At the DFT-r2SCAN level, Zr_Ta in Pd2RuTa in P4/mmm, tetragonal (site fraction 1/8) shows a DOS near EF (about ±0.4 eV) of 0.660 states/eV per atom.
At the DFT-r2SCAN level, an Ag8Y(110) slab in I4/mmm, tetragonal (18.6 Å thick) shows an average nearest-neighbour interatomic distance of 2.897 Å, a slab thickness between the outermost nuclei of 16.89 Å and a shortest interatomic distance d_min of 2.871 Å.
According to MACE-MPA-0 (machine-learned potential), the (111) surface of NiGe2 in Fm-3m (13.1 Å film) has a surface energy of 0.69 J m⁻².
At the DFT-PBEsol level, SrCuMnTe3 in P21/m shows an atomic volume of 26.0 A^3/atom.
At the PET-OMat-S (machine-learned potential) level, YLiS2 in R-3m, rhombohedral shows a bulk modulus K of 48 GPa.
According to HSE12s, a (010) film of Ba3In2Bi4 (about 7 Å thick (on the ordered crystal's own axes)) has a computed VBM–CBM gap of 0.39 eV.
According to PBEsol+SOC, the (001) surface of Cr2Ta2C3 in C2/m (9.7 Å film) has a total magnetic moment per atom of 0.15 μB/atom.
According to DFT-HSE06, the (100) surface of RbNbAsO5Cl in P4/nmm (6.7 Å film) has a VBM depth below vacuum of 8.01 eV.